Calculated properties

- V_O + N near the interface of a-Al₂O₃ on bixbyite In₂O₃(001), at a depth of 5.2 Å in amorphous Al₂O₃ from interface 1: TASK (remark: one site in one model; shallow levels aren't counted; the passivant doesn't stay bonded at the defect; includes a wider rearrangement of the stack) stable charge state with the Fermi level at the valence band maximum of bixbyite In₂O₃ 4 e, charge state of lowest formation energy with E_F at the CBM of In₂O₃ in the bixbyite structure -1 e